Simulation summary

- (111) CaTiO3/CaHfO3 perovskite SL, 3 and 1 cation planes in turn, stress-free, space group P21/c, pseudocubic axes a ≤ b ≤ c: PBEsol on r2SCAN+rVV10 geometries (remark: not checked against measurements) average BEC of Ca along a 2.40 e, mean calcium dynamical effective charge along the b axis 2.45 e, Born effective charge along c averaged over all Ca ions 2.45 e, average BEC of Ti along a 6.69 e, mean titanium dynamical effective charge along the b axis 6.62 e, Born effective charge along c averaged over all Ti ions 6.62 e
- H-covered Ge(110) with one adatom bound to each topmost Ge, etch step (*Ge)(*GeH)2Ge(OH) + H2O(g) + NH3(g) → (*Ge)(*GeH)Ge(OH)2 + *GeH2 + NH3(g) (H2O breaking the Ge-Ge chain bond, with NH3 as the proton's relay), 1.36 nm² cell: transition-state theory on r2SCAN+rVV10 (remark: this method missed its lab check on barriers) log10 k (k in s⁻¹, reaction from the adsorbed state, 25 °C) -19.2, log10 k (k in s⁻¹, reaction from the adsorbed state, 250 °C) -6.1, log10 k (k in s⁻¹, reaction from the adsorbed state, 600 °C) 1.0
- polar Pca2_1 Hf0.5Zr0.5O2(001) slab between the (110) faces of two molybdenum electrodes shorted together, 8 cation planes thick, ordered alloy, bcc Mo strained to fit the film, abrupt single-domain model, polarization counted from cubic fluorite, with Mg in place of all the outermost cations and 1 O removed for each outermost cation at its top interface, polarized toward the top interface: RPBE on r2SCAN+rVV10 geometries (remark: not checked against measurements; the film became distorted at an interface) ΔΦ_Bn (top interface, vs. stoichiometric interface) 0.87 eV
- fluorinated α-Al2O3(0001), with 10.2 F per nm², ligand transfer F* + SiCl2(CH3)2 → Cl* + SiFCl(CH3)2, which hands Cl to a top Al atom (originally bonded to 2 O and 2 F), 1.37 nm² cell: r2SCAN+rVV10 (remark: not checked against measurements; the starting site has a lower form) energy of the most stable bound configuration located relative to reactants at infinite separation -1.24 eV, reaction energy from the most stable bound state found to the separated products 0.97 eV
- scission of surface-bound COH into surface-bound OH and a carbon adatom on Ir(100): harmonic transition-state theory on optB88-vdW//rev-vdW-DF2 (remark: the same calculation in rev-vdW-DF2 missed its lab check on barriers) log10 of the forward rate constant in s⁻¹ at 200 °C -1.3, log10 of the forward rate constant in s⁻¹ at 300 °C 1.1, log10 of the forward rate constant in s⁻¹ at 400 °C 2.8, log10 of the backward rate constant in site⁻¹ s⁻¹ at 300 °C and unit coverages 0.0
- HCHO(ads) on Ru(0001) with an initial EtCp coverage of 1.9 per nm², 1.59 nm² cell: rev-vdW-DF2 ΔΦ_ads -0.04 eV
- MoTe2 (P63/mmc), cleavage on the (0001) plane, 2H polytype, cut between atomic planes 3.52 Å apart, with Te outermost on both sides: r2SCAN+rVV10 normal traction T_n at rigid opening δ = 1.05 Å 1.50 GPa, normal traction T_n at rigid opening δ = 1.4 Å 1.27 GPa, normal traction T_n at rigid opening δ = 1.9 Å 0.89 GPa, normal traction T_n at rigid opening δ = 2.6 Å 0.54 GPa, normal traction T_n at rigid opening δ = 3.6 Å 0.29 GPa
- a regular Si-Si bond with added 2 F near the interface of SiO2 on Si0.75Ge0.25(001) strained to Si, 1.6 Å into the Si0.75Ge0.25 from interface 1: HISS (remark: one site in one model; shallow levels aren't counted; its depth differs with its charge) equilibrium defect charge state across the full band gap of Si0.75Ge0.25 0.00 e
- first transition state in the aqueous oxidation of the Ge-Ge bond of Ge(OH)2F-GeH3 (a cluster model of germanium) by H2O2, 3 further explicit waters, etchant at 1 mol/L, multistep oxidation; at this point: Ge-O forms and H transfer: ωB97M-V/SMD//B3LYP-D4 Ge-Ge WBO (bond to leaving group) 0.90, IAO-derived charge of the germanium center 1.36 e, intrinsic atomic orbital (IAO) charge of the departing germanium 0.27 e, Wiberg bond order of the Ge–O bond being formed 0.36
- monoclinic zirconia (P21/c, #14), palladium-for-zirconium substitution (Pd_Zr), charge -1, spin 1/2, about C1 symmetry, nucleus: O with 1 Pd at 2.14 Å and 3 Zr at 2.16 to 2.27 Å, 2.14 Å from the atom with the most spin: HSE06 ¹⁷O Fermi contact term -9.77 MHz, uniaxial hyperfine constant b of the oxygen-17 nucleus (A∥ = a + 2b) -3.16 MHz, nuclear quadrupole coupling constant of ¹⁷O -3.54 MHz, electric field gradient asymmetry parameter 0.15, net unpaired spin inside the atomic Voronoi polyhedron 0.014 electrons, PAW-sphere s spin population of the atom 0.001 electrons
- amorphous In-Ga-O with In:Ga = 3:1, O atom (bonded to 1 In and 2 Ga; 3.26 Å from the defect) at interstitial H (charge -1; as a hydroxyl; nearest metals In at 2.5 Å, In at 2.5 Å, In at 2.6 Å, In at 2.8 Å and In at 3.2 Å): r²SCAN (remark: such values missed their lab check; a learned potential made the glass; metals trap two of the electrons, and in HSE06 such forms are almost never as stable as charge +1; includes a lasting rearrangement of the glass) C_Q (e²qQ/h) of ¹⁷O 6.22 MHz, quadrupolar asymmetry parameter η_Q 0.16
- amorphous oxide with a metal composition of In:Ga:Zn = 2:1:3, O atom (bonded to 1 In and 4 Zn; 3.89 Å from the defect) at an O vacancy (charge 0; the missing O was bonded to 2 In and 2 Zn; nearest metals Zn at 1.4 Å, In at 1.8 Å, Zn at 1.9 Å, In at 2.5 Å and In at 3.5 Å): LAK on r2SCAN geometries (remark: such values missed their lab check; a learned potential made the glass) C_Q (e²qQ/h) of ¹⁷O 1.69 MHz
- monoclinic (P21/c) ZrO2 with N on 1.56% of the anion sites and Cl on 1.56% of the anion sites, stress-free, Zr32O62NCl cell: r2SCAN+rVV10 monoclinic β angle 99.0 °, volume per cation site 35.22 Å³
- CH2CHCH2* dissociation to CH2CCH2* + H* on the (100) face of Ni-terminated δ-Ni2Si, axes chosen so that b < a < c, carrying 1.9 Cl per nm², 1.05 nm² cell: harmonic transition-state theory on optB88-vdW//rev-vdW-DF2 (remark: the same calculation in rev-vdW-DF2 missed its lab check on clean surfaces' barriers) log10 of the forward rate constant in s⁻¹ at 200 °C 0.1, log10 of the forward rate constant in s⁻¹ at 300 °C 2.3, log10 of the forward rate constant in s⁻¹ at 400 °C 3.9
- the gas-phase reaction [AlMe2Et]2 → 2 AlMe2Et: a collision-limit estimate on CCSD(T)//PBE0-D3(BJ) (remark: not checked against measurements; at the collision or kT/h limit) log10 of an upper bound on the high-pressure rate constant in s⁻¹ at 300 °C 13.1
- NbN (P-6m2), Ni migration by the interstitial mechanism: r²SCAN Bader charge on Ni in the most stable configuration -0.24 e, local magnetic moment on Ni in the most stable configuration 0.25 μ_B, ground-state relaxation volume 13.5 Å³, shortest Ni-N distance in the lowest-energy state 1.85 Å, shortest Ni-Nb distance in the lowest-energy state 2.35 Å
- amorphous oxide with a metal composition of In:Ga:Zn = 1:4:1, O atom (bonded to 3 Ga; 1.67 Å from the defect) at interstitial H (charge -1; as a hydroxyl; nearest metals Ga at 2.3 Å, Ga at 2.4 Å, Ga at 2.6 Å, Ga at 2.7 Å and Ga at 2.8 Å): LAK on r2SCAN geometries (remark: such values missed their lab check; a learned potential made the glass; metals trap two of the electrons, and in HSE06 such forms are almost never as stable as charge +1; includes a lasting rearrangement of the glass) C_Q (e²qQ/h) of ¹⁷O 3.91 MHz
- SF6 on aminated m-HfO2(001) with 3.8 nm⁻² of bridging NH2 and 3.8 nm⁻² of bridging OH, coverage 0.95 per nm², intact: r2SCAN+rVV10 (remark: the surface is metastable, as it has a lower form) min. d(F–Hf), adsorbate F to surface Hf 2.96 Å, largest-magnitude change in S-F bond length on adsorption (signed) 0.012 Å
- amorphous In-Zn-O with In:Zn = 1:2, O atom (bonded to 1 In and 3 Zn; 3.08 Å from the defect) at interstitial H (charge -1; as H on metal; nearest metals Zn at 1.8 Å, In at 1.9 Å, In at 2.3 Å, Zn at 2.8 Å and Zn at 3.2 Å): LAK on r2SCAN geometries (remark: such values missed their lab check; a learned potential made the glass; usually not the lowest form at this charge; includes a lasting rearrangement of the glass) C_Q (e²qQ/h) of ¹⁷O -1.62 MHz
- the aqueous cleavage of the Si-O bond of SiF3-OSi(OH)3 (a cluster model of SiO2) by H3PO4, 2 further explicit waters, etchant at 1 mol/L, associative path: LC-ωPBE-D3(BJ)/SMD//B3LYP-D4 (remark: this method missed its lab check) Gibbs free energy of the reactant complex relative to the separated reactants at 25 °C 10.6 kJ/mol, activation free energy from the separated reactants to the first transition state (Si–O bond formation) at 25 °C 14.4 kJ/mol, G_rel of the 1st intermediate (adduct, T = 25 °C, referenced to separated reactants) -4.3 kJ/mol, ΔG_TS2 relative to the free reactants (Si-O bond forming, T = 25 °C) 24.2 kJ/mol, free energy of intermediate 2 (an adduct) with respect to the isolated reactants at 25 °C 11.3 kJ/mol, free energy of the third transition state (2 hydrogen transfers) relative to the isolated reactants at 25 °C 41.6 kJ/mol
- reaction Hf(cyclo[CCHCHCHCH])Cl* → Hf(cyclo[CCHCHCHCH])* + Cl* on Hf/N-terminated HfN(100): RPBE//rev-vdW-DF2 barrier height from the adsorbed reactant to the transition state 1.18 eV
- amorphous In-Ga-O with In:Ga = 1:5, Ga atom (bonded to 4 O at 1.82 to 1.92 Å), defect-free, quenched sample 4: HSE06 on r2SCAN geometries (remark: such values missed their lab check; a learned potential made the glass) NQCC C_Q for Ga-71 25.5 MHz
- adsorbate-free Ta (110) facet, C atom (in C2H5Ga; bonded to 2 H, C and Ga) of reacted GaEt3 (split into C2H5Ga (on Ta), C2H5 (on Ta), C2H4 (on Ta) and H (on Ta)), coverage 0.81 per nm²: r2SCAN ΔSCF on r2SCAN+rVV10 geometries (remark: not checked against measurements; other products may be lower; a charge-transfer final state, so the main line may lie higher) core-level C 1s binding-energy shift (relative to C bonded to 2 H, C and Ga in gaseous GaEt3, after adding the adsorbate-free surface's work function) -0.78 eV, final-state (screening) part of the C 1s shift (relative to C bonded to 2 H, C and Ga in gaseous GaEt3, after adding the adsorbate-free surface's work function) -2.04 eV
- [Zr(C6H5O)(OH)3(H2O)2] dissolved in water, distorted octahedral, singlet, ligand bound by 1 phenolic O; ligand, in any protonation state: phenolate: ωB97M-V/SMD//B3LYP-D4 with no outer waters ε_HOMO -8.412 eV, lowest unoccupied molecular orbital (LUMO) energy (state may be diffuse) 0.636 eV, continuum solvation free energy ΔG_solv -171.1 kJ/mol, μ 12.63 D